Calculated properties

r2SCAN+rVV10 run on free-standing (011) slab of polar orthorhombic (Pca21) ZrO2 with 8 cation layers, polar axis c, with 5 H2O taken up on each face per 38 Å² cell (remark: not checked against measurements; includes the effect of the field from its faces' net charge) finished: half the slab's total excess 2D stress along the 5.27 Å lattice vector (tensile positive) = -1.05 N/m, excess stress per surface transverse to the 5.27 Å cell edge (positive values tensile) = -2.56 N/m, magnitude of the excess stress σ_xy per face (x along the 5.27 Å cell edge) = 0.02 N/m